First-principles data

We ran HSE06, intrinsic part, bands filled at 300 K on ZrHf3O (C2/c) and found that its spin Hall conductivity (HSE06) is -120 ħ/e S/cm and its HSE06 intrinsic SHC for a spin current polarized along its flow direction is 124 ħ/e S/cm.